Calculated properties

Q: What does r2SCAN meta-GGA give for interstitial N at the coincidence interface of C54 TiSi2(001) with N-terminated TiN(111) (one solute atom per 1.38 nm², matched at 7:19 surface cells, rotated by 4.2°, TiN strained by -3.1% and -3.6%, with a the shortest axis and c the longest) (remark: not checked against measurements; an idealized interface, with no sites tried inside the TiN; may depend strongly on the coverage; the host has moments that may be an artifact; the conductor would break within itself first; the fracture surfaces are metastable)?
A: The surface segregation energy of an interstitial solute from bulk TiSi2 onto the TiN fracture surface (< 0 when bound) is -0.29 eV.